* NiCrF6 (R-3), on the lattice of NiMoF6: r²SCAN+rVV10 magnetic moment 0.0 μB/atom